Calculated properties

N(CH3)2-precovered (3.5 nm⁻²), Si-terminated NiSi2(111) with adsorbed NiCl2, in-plane cell area 1.15 nm²; rev-vdW-DF2 (remark: this method missed its lab check on clean surfaces; it may split as it lands); E_ads (negative if bound) -2.76 eV; shift in adsorption energy vs. the clean surface (positive if weaker) 0.42 eV
Ga vacancy near the pseudomorphic Al0.25Ga0.75N/GaN(0001) interface, Al0.25Ga0.75N side, 1.6 Å from interface 1, adjacent GaN (0001) with Ga polarity, 4 N bonded site; DFT-HSE06 (remark: one site in one model); total spin magnetisation in charge state -3 0.00 μB; nearest N–N spacing across the vacancy for q = -3 3.50 Å
a Ge dangling bond (backed by two Ge and one O) with added Cl near the interface of GeO2 on Ge(001), 0.8 Å into the Ge from interface 1; DFT-r2SCAN (remark: one site in one model; shallow levels aren't counted; a lower structure may be missing); stable charge q for EV ≤ EF ≤ EC of Ge 0.00 e
monoclinic (P21/c) ZrO2 with Ba on 3.12% of the cation sites and W on 3.12% of the cation sites, stress-free, one quasi-random Zr30BaWO64 cell; DFT-PBEsol (remark: not checked against measurements); shortest pseudocubic lattice parameter 5.147 Å; middle pseudocubic lattice parameter 5.232 Å; largest of the three pseudocubic cell lengths 5.284 Å
tetragonal HfSiO4 (I4_1/amd, tetragonal), vanadium dopant on a Hf site, charge -1, spin 1, about Cs symmetry, nucleus: V with 7 O at 2.01 to 2.28 Å, part of the defect and with the most spin; r²SCAN on HSE06 geometries; integrated spin magnetization in the atom's Voronoi volume 1.890 electrons
amorphous indium-gallium oxide (1:5 In:Ga), O atom (bonded to 4 Ga; 2.95 Å from the defect) at interstitial H (charge -1; as H on metal; nearest metals Ga at 1.6 Å, Ga at 1.7 Å, Ga at 2.7 Å, Ga at 3.1 Å and Ga at 3.1 Å); DFT-r2SCAN (remark: such values missed their lab check; a learned potential made the glass; usually not the lowest form at this charge); ¹⁷O quadrupolar coupling constant C_Q -2.44 MHz; electric field gradient asymmetry parameter 0.71
reaction SiH3CH3* → CH3* + SiH3* on Si-terminated PtSi(011) (axes b < a < c) precovered with 3.8 CH2CHCH2 per nm², in-plane cell area 1.58 nm²; RPBE//rev-vdW-DF2 (remark: the barrier may be too high, as the path starts above the reactants' lowest state; the reactant is unbound in this method, so this means little); reaction barrier measured from the adsorbed reactant 2.45 eV
gaseous Sn(hmds)2, name: bis(bis(trimethylsilyl)amido)tin; binary-encounter-Bethe (BEB) theory on G0W0 levels//ωB97X-D3(BJ) (remark: not checked against measurements); total ionisation cross section σ_ion for 70 eV electrons 62.1 Å²; total ionisation cross section σ_ion for 100 eV electrons 59.2 Å²; total ionisation cross section σ_ion for 200 eV electrons 45.4 Å²; total ionisation cross section σ_ion for 500 eV electrons 25.9 Å²; total ionisation cross section σ_ion for 1000 eV electrons 15.5 Å²
amorphous mixed oxide of indium, gallium and zinc in the atomic proportions 5:1:6, O atom (bonded to 2 In, 1 Ga and 1 Zn; to 1 In, 1 Ga and 1 Zn without the defect; 3.23 Å from the defect) at interstitial H (charge -1; as a hydroxyl; nearest metals In at 2.6 Å, In at 2.6 Å, In at 2.6 Å, Ga at 2.7 Å and Zn at 2.9 Å); DFT-r2SCAN (remark: not checked against measurements; a learned potential made the glass; it may ionize in a larger cell; metals trap two of the electrons, and in HSE06 such forms are almost never as stable as charge +1; includes a lasting rearrangement of the glass; without the cell's charged background, about 0.2 eV higher per unit of positive charge; with the core hole its sign may differ); initial-state ΔBE(O 1s) vs. the O mean in the defect-free film -0.06 eV; initial-state ΔBE(O 1s) vs. the same atom without the defect 0.24 eV
gaseous PMe2(NEtMe), name: (ethylmethylamino)dimethylphosphine; G0W0@ωB97X-D3(BJ)//ωB97X-D3(BJ) (remark: not checked against measurements); IE of occupied level 16, numbered from the top with degenerate levels merged 22.1 eV; IE of occupied level 17, numbered from the top with degenerate levels merged 23.4 eV; IE of occupied level 18, numbered from the top with degenerate levels merged 24.0 eV; IE of occupied level 19, numbered from the top with degenerate levels merged 28.0 eV
surface reaction SiH3N(CH3)2* → SiH2N(CH3)2* + H* over NiSi(111) (Ni/Si termination) at an iPr-dad coverage of 0.6 per nm², 1.54 nm² cell, iPr-dad: 1,4-diisopropyl-1,4-diazabutadiene; rev-vdW-DF2; dTS(Si-H), breaking bond 2.24 Å; imaginary frequency of the transition state (magnitude, rigid slab) 430 cm^-1; net Bader charge on the adsorbate in the activated complex -0.51 e; ZPE(TS) − ZPE(reactant state) -0.04 eV
SiMe3Cl adsorbed on bare amorphous Al2O3, coverage 0.90 per nm², reacted: split into SiC3H9 (on O) and Cl (on Al), 1 Si-Cl bond opened; HSE06-D3//r²SCAN+rVV10 (remark: not checked against measurements; one small patch, and a learned potential made the glass; other products may be lower); reactive adsorption energy relative to the gas-phase molecule (negative = exothermic) -2.52 eV
layered hexagonal (held flat) GaN with Mg on 16.7% of the cation sites and Sn on 16.7% of the cation sites, stress-free, one quasi-random Ga32Mg8Sn8N48 cell; r²SCAN+rVV10; average effective coordination number of N 3.9; average bond distance of N to its bonded neighbors 2.006 Å
reaction NiCp(NO)* + H* → Ni(NO)* + CpH* on Al-terminated Ni2Al3(10-11); optB88-vdW//rev-vdW-DF2 (remark: the same calculation in rev-vdW-DF2 missed its lab check; probably too high; only an estimate, as no saddle converged); transition-state energy relative to the separately adsorbed reactants 2.22 eV
the aqueous oxidation of the In-P bond of In(OH)2(H2O)-PH2 (a cluster model of InP) by Br2, 3 further explicit waters, etchant at 1 mol/L, an alternative to the lowest path found, multistep oxidation; ωB97M-V/SMD//B3LYP-D4 (remark: this method missed its lab check; rough, as a constrained structure stands in for a saddle; the metal has fewer neighbors than in many solids, so may react far more easily than its film; the metal may hold too few waters; ωB97M-V's barriers on metals are below measured ones); activation free energy at 25 °C (largest rise from the reactants or any earlier minimum) 13.1 kJ/mol
reaction Ni(CO)4* → Ni(CO)3* + CO* on Ni-terminated δ-Ni2Si(100) (axes b < a < c) precovered with 7.6 H per nm², in-plane cell area 1.05 nm²; harmonic transition-state theory on rev-vdW-DF2 (remark: this method missed its lab check on clean surfaces' barriers; the barrier may be too high, as the path starts above the reactants' lowest state; the layer rearranges into a higher form than its reference, and a lower one may exist; may be too fast, as any rise to the separated fragments isn't counted); log10 of the reactive sticking coefficient at 300 °C, neglecting site blocking by the layer 0.0
orthorhombic HfO2 (Pbcn, nonpolar) doped with 3.12 cation% Y and 1.56 anion% H, σ = 0, single SQS configuration, Hf31YO63H; r²SCAN+rVV10; mean Bader charge on Y atoms 2.24 e; mean Bader charge on Hf atoms 2.74 e; mean Bader charge on O atoms -1.37 e; mean Bader charge on H atoms -0.67 e
interstitial F in amorphous InGaZnO4 of low density (4.75 g/cm³), at a site where it rests at charge -1 as a fluoride ion, with F bonded to In at 2.14 Å, In at 2.22 Å, Fermi level at the conduction band minimum, against ½F2; DFT-HSE06 (remark: a learned potential made the glass; not checked against measurements; one site in one model); defect formation energy, q = -1 -3.33 eV
an O vacancy in amorphous In-Ga-Zn oxide (In:Ga:Zn = 4:1:1), mean over 7 sites with 4 In around the O site; DFT-HSE06 (remark: a learned potential made the glass; not checked against measurements; the RPA puts such levels lower in energy; some of its traps are shallow in r2SCAN, and may ionise in a larger cell; leaves out sites that trap nothing; at some sites another trap is over 1 eV lower); (2+/0) charge transition level below the CBM -0.51 eV; E_CBM − E(+2/0) with both charge states at the same site -0.12 eV
P* on Si/Ti-terminated Ti5Si3(0001), 2.1 P/nm², most stable site; rev-vdW-DF2; smallest of the three phosphorus vibration frequencies in the rigid-lattice approximation 165 cm^-1; P local vibrational mode (LVM) frequency, middle of three, host frozen 297 cm^-1; highest of the three P normal-mode frequencies in a rigid host 314 cm^-1
rutile SnO2 (P42/mnm), In on Sn's site next to In on Sn's site, charge 0, spin 1, about Cs symmetry, nucleus: Sn with 6 O at 2.01 to 2.18 Å, 3.96 Å from the atom with the most spin; r²SCAN on HSE06 geometries (remark: the isotropic part lacks core polarization); isotropic ¹¹⁹Sn hyperfine coupling constant A_iso 62.0 MHz; anisotropic ¹¹⁹Sn hyperfine coupling constant b (A∥ = a + 2b) 2.13 MHz
(Mg, W)-codoped w-AlN with Mg on 25% and W on 8.33% of cation sites, stress-free, single Al32Mg12W4N48 special quasirandom structure, lowest-barrier path found without constraints for polarization reversal in 48 formula units; r²SCAN+rVV10 (remark: not checked against measurements); polarization switching barrier 81.1 meV per formula unit
(10-10)-oriented AlN with one Al–OH bond per surface Al and one N–H bond per surface N, etch step *Al + *NH + HF(g) + HF(g) → *Al-F + *NH-H + HF(g) (HF splitting its H-F bond over Al and NH, with a second HF as the proton's relay), simulation cell of 0.93 nm²; r²SCAN+rVV10 (remark: other bonds change too; the saddle covers only a later part of the step; the surface is metastable, as it has a lower form; so low a frequency is only rough); lower bound on the magnitude of the TS imaginary frequency 132 cm^-1
W(CO)6/a-HfO2 (6.7 F nm⁻²), not dissociated, surface concentration 0.84E14 cm-2; RPBE-D3//r²SCAN+rVV10 (remark: not checked against measurements; one small patch, and a learned potential made the glass; the surface is metastable, as it has a lower form); adsorption energy E_ads (negative = exothermic) -0.67 eV